First-principles data

LDA run on zinc-blende Al0.67Sc0.33N doped with 18.8% Zn on the cation sublattice and compensated by 6.25% vacancies on the N sublattice, no applied stress, one SQS realization with cell contents Al23Sc16Zn9N45 (remark: not checked against measurements) finished: total energy difference with respect to the wurtzite phase = 120.9 meV per formula unit
ωB97M-V//ωB97X-D3(BJ) run on gas-phase dissociation CoMe(CO)3⁺ → Co(CO)3 + CH3⁺ (remark: not checked against measurements; the double hybrid and the other functionals disagree) finished: fragmentation energy at 0 K = 4.29 eV
transition-state theory on rev-vdW-DF2//r²SCAN+rVV10 run on a-Si3N4 surface bearing 4.3 NH2 groups and 4.3 NH groups per nm², reaction Ru(tmm)(CO)3 → Ru(tmm)(CO)2* + CO (Ru(tmm)(CO)3 = tricarbonyl(trimethylenemethane)ruthenium) at a full inhibitor layer of benzenethiol (bound by PhSH + NH2* → C6H5S* + NH3; 3.4 per nm²), less one molecule per cell,, 1.16 nm² surface unit cell, gas-phase pressure of 10 Pa (remark: not checked against measurements; an unconfirmed saddle; its edge-sharing tetrahedra may be unusually reactive; one patch of a glass that a learned potential made; the slab has a lower form; with estimated vibrations) finished: log10 of the site-normalised net rate (s⁻¹) at 150 °C, parallel reactions not considered = -21.2, log10 of the site-normalised net rate (s⁻¹) at 250 °C, parallel reactions not considered = -17.2, log10 of the site-normalised net rate (s⁻¹) at 350 °C, parallel reactions not considered = -14.4
PBEsol (partly with r²SCAN force constants) + T-matrix and Boltzmann transport run on 3C-SiC [No. 216], Te on the C site, q = +2, defect density 1×10²⁰ cm⁻³, without phonon-carrier scattering (remark: the same calculation in r2SCAN missed its lab check on dopants that give free carriers; may not be converged in the phonon mesh) finished: lattice thermal conductivity κL at room temperature in the mass-only approximation for defect scattering = 175 W/mK
rev-vdW-DF2 run on AlH(CH3)Cl adsorbed on Al-terminated γ-TiAl(110) (remark: this method missed its lab check on binding energies) finished: harmonic free energy of adsorption at 10 Pa and 200 °C = -0.43 eV, harmonic free energy of adsorption at 10 Pa and 300 °C = -0.16 eV, harmonic free energy of adsorption at 10 Pa and 400 °C = 0.10 eV
r²SCAN+rVV10 run on clean Ru(0001), reaction benzotriazole → C6H4N3* + H* (by N-H scission), supercell area of 1.01 nm² finished: dTS(N–H) of the bond cleaved in the reaction = 1.41 Å, lower bound on the imaginary frequency of the transition state = 1298 cm⁻¹
HSE06 on r²SCAN geometries run on amorphous indium gallium zinc oxide with an atomic ratio of In:Ga:Zn = 2:1:1, O atom (bonded to 2 In and 1 Ga at 1.88 to 2.12 Å), defect-free, melt-quenched sample 6 (remark: such values missed their lab check; a learned potential made the glass) finished: ¹⁷O QCC (C_Q) = 5.68 MHz
r²SCAN+rVV10 run on Ca and Ge co-doped wurtzite AlN (4.17% and 4.17% of cation sites, respectively), no applied stress, one SQS realization with cell contents Al44Ca2Ge2N48 (remark: this method missed its lab check) finished: high-frequency dielectric constant perpendicular to the c axis = 4.31, ε∞,∥ = 4.48
B2GP-PLYP-D3(BJ)//ωB97X-D3(BJ) run on cleavage of the CF3–NF2 bond in gas-phase CF3NF2, parent molecule: pentafluoromethylamine (remark: not checked against measurements) finished: bond dissociation energy at 0 K = 2.54 eV
HSE06 on r²SCAN geometries run on a-InGaZnO4, O atom (neighbours Zn at 1.97 Å (which has 4 O), Zn at 1.98 Å (5 O), Zn at 1.98 Å (4 O), Zn at 2.02 Å (4 O); 3.22 Å from the defect) at an O vacancy holding one H (charge 0; as H on metal; the missing O was bonded to 2 Ga and 1 Zn; nearest metals Ga at 1.9 Å, Zn at 2.5 Å, Ga at 2.9 Å, Ga at 3.0 Å and In at 3.6 Å) (remark: a learned potential made the glass; this form is never the stable one in HSE06) finished: l = 0 component of the spin population in the atom's PAW augmentation sphere = 0.006 electrons, atomic p spin population (PAW sphere) = 0.050 electrons
PW6B95-D3(BJ)//ωB97X-D3(BJ) run on insertion NbI5(g) + SiF2(g) → Nb(SiF2I)I4(g) (remark: the same calculation in ωB97M-V missed its lab check on transition metals' reaction enthalpies) finished: ΔrH(298 K) = -144.1 kJ mol⁻¹
r²SCAN+rVV10 run on isolated Pd atom on substrate-free 1H-MoSe2 single layer with two side-by-side through-thickness Se divacancies, adatom at its binding site (remark: this method missed its lab check) finished: magnitude of z relative to the sheet midplane = 1.32 Å
r²SCAN ΔSCF on r²SCAN+rVV10 geometries run on monoclinic HfO2(-111) hydroxylated to 2.3 bridged and 2.3 terminal OH groups/nm², Hf atom (in C6H17HfN2; bonded to H and 2 N, and to 2 O of the surface) of the adsorbed product of the step O-Hf(NEtMe)3* → O-HfH(NEtMe)2* + MeN=CHMe (earlier: Hf(NEtMe)4 binds at O-H and loses NEtMe as HNEtMe), θ = 0.76 nm⁻² (remark: its lab check passed, but had no case like this; the product may have lower forms; less sure for a transition metal in a compound) finished: Hf 4f7/2 CLS relative to the substrate component = -0.78 eV, initial-state term of ΔEB(Hf 4f7/2) relative to the substrate line = -0.76 eV, final-state contribution to the Hf 4f7/2 core-level shift relative to the substrate peak = -0.02 eV
r²SCAN-D4//PBE0-D3(BJ) run on gas-phase reaction GaMe2(NEtMe) → GaMe(NEtMe) + Me (remark: not checked against measurements) finished: bond strength as the dissociation enthalpy at T = 298 K = 294.7 kJ mol⁻¹
ωB97X-D3(BJ) run on gaseous SiH(NiPr2), name: (diisopropylamido)hydridosilicon finished: net Hirshfeld charge on the Si atom = 0.13 e, Hirshfeld charge of the lone H atom attached to the central Si atom = -0.11 e, Hirshfeld charge on the diisopropylamido ligand = -0.01 e
CCSD(T)//ωB97X-D3(BJ) run on the gas-phase dissociation SiEtF3 → SiEtF2 + F (remark: not checked against measurements) finished: bond dissociation energy at 0 K = 7.10 eV
r²SCAN+rVV10 run on slab model of the orthorhombic Pca21 Hf0.5Zr0.5O2 (001) surface (free-standing, 6 cation layers), polar axis along c, alternating Hf and Zr planes, 1 H2O adsorbed on each surface and 1 H⁺ transferred from the positive to the negative surface per 26 Å² cell (remark: not checked against measurements) finished: average metal–oxygen bond distance for O bonded to 2 cations at the positively poled surface = 2.00 Å, average Bader charge of 2-fold coordinated O on the positive polar surface = -1.29 e, average metal–oxygen bond distance for O bonded to 4 cations at the positively poled surface = 2.21 Å, average Bader charge of 4-fold coordinated O on the positive polar surface = -1.36 e, average bond length of OH coordinated to 2 cations on the positively polarized surface = 2.24 Å, average net Bader charge of 2-fold cation-coordinated OH at the positive polar surface = -0.71 e
PBE0-D3(BJ)/SMD//B3LYP-D4 with no outer waters run on aqueous conversion of [Ti(HPO4)(OH)3(H2O)2]⁻ (distorted octahedral, singlet, ligand bound by 1 phosphoryl O, protonated at phosphoryl O) to [Ti(HPO4)(OH)3(H2O)]⁻ (octahedral, singlet, ligand bound by 2 phosphoryl O, protonated at phosphoryl O), balanced by liquid water; ligand, in any protonation state: phosphate (remark: not checked against measurements) finished: ΔG⦵ at 25 °C = -6.5 kJ mol⁻¹
harmonic transition-state theory on r²SCAN+rVV10//rev-vdW-DF2 run on the reaction SiH3N(C(CH3)(NCH(CH3)2))(CH(CH3)2)* → iPr-amd* + SiH3* on Ni/Si-terminated NiSi(111), iPr-amd: N,N'-diisopropylacetamidinate (remark: the same calculation in rev-vdW-DF2 missed its lab check on barriers) finished: lg(k_fwd/s⁻¹) at 200 °C = 4.7, lg(k_fwd/s⁻¹) at 300 °C = 6.1, lg(k_fwd/s⁻¹) at 400 °C = 7.0, log10 of the reverse rate constant in s⁻¹ at 300 °C, per site at unit coverages = -8.8, log10 of the fraction of gas-phase collisions with the surface that lead to reaction at 300 °C = -0.7
LAK on r²SCAN geometries run on amorphous indium gallium zinc oxide with an atomic ratio of In:Ga:Zn = 1:1:4, Zn atom (neighbours O at 1.92, 1.95, 1.99 and 2.12 Å; nearest metal Ga at 2.87 Å; 2.28 Å from the defect) at an O vacancy holding one H (charge 0; as H on metal; the missing O was bonded to 4 Zn; nearest metals Zn at 1.5 Å, Zn at 2.3 Å, Zn at 2.9 Å, Zn at 3.1 Å and Zn at 3.2 Å) (remark: not checked against measurements; a learned potential made the glass; it may ionize in a larger cell; the isotropic part lacks core polarization; this form is never the stable one in HSE06) finished: zinc-67 isotropic hyperfine constant = 8.6 MHz, smallest-magnitude principal value of the ⁶⁷Zn hyperfine tensor = 6.3 MHz, intermediate-magnitude ⁶⁷Zn A-tensor principal component = 6.9 MHz, principal ⁶⁷Zn hyperfine coupling constant of largest magnitude = 12.7 MHz
RPBE//r²SCAN+rVV10 run on otherwise clean Si(001) surface in its 2×1 reconstruction under +3.0% in-plane strain, reaction Cl* + H* → HCl(g) (recombinative desorption) at the two atoms of one dimer (Si-Cl and Si-H), surface supercell of 2.51 nm² (remark: r2SCAN+rVV10 missed its lab check on barriers; a bare dimer is flat rather than buckled in some state; no saddle was found; on this stretched face a flat dimer may be lower) finished: reaction barrier = 2.49 eV
HSE06 + Boltzmann transport with a constant mean free path run on α-ZrSi [Pnma], r2SCAN structure, axes b < c < a (remark: the same calculation in r2SCAN missed its lab check) finished: nH(295 K) from the magnitude of the mean Hall coefficient = 0.583 ×10²² cm⁻³, Hall mobility at 295 K divided by the mean free path in nm = 3.26 cm² V⁻¹ s⁻¹
harmonic transition-state theory on r²SCAN+rVV10//rev-vdW-DF2 run on SiH2N(C(CH3)(NCH(CH3)2))(CH(CH3)2)* → SiHN(C(CH3)(NCH(CH3)2))(CH(CH3)2)* + H* on the Co/Si-terminated CoSi2(110) surface (remark: the same calculation in rev-vdW-DF2 missed its lab check on barriers) finished: lg(k_fwd/s⁻¹) at 200 °C = 11.8, lg(k_fwd/s⁻¹) at 300 °C = 12.1, lg(k_fwd/s⁻¹) at 400 °C = 12.4, log10 of the reverse rate constant in s⁻¹ at 300 °C, per site at unit coverages = 10.4
DD-PBE0 run on peroxide defect formed by hole self-trapping (charge state +2) in amorphous In-Ga-Zn-O (In:Ga:Zn = 10:1:1), on atoms at most a few Å from an O site at the VB maximum, starting bond distances to Zn/In/In = 1.99/2.00/2.05 Å (remark: a learned potential made the glass; not checked against measurements, and a related check on crystals missed; a single hole may be bound too weakly; one site in one model; includes a lasting rearrangement of the glass; a lower form of another sort isn't counted) finished: (2+/1+) level's depth below the conduction band minimum = 1.20 eV, (2+/1+) level relative to the valence band maximum = 1.60 eV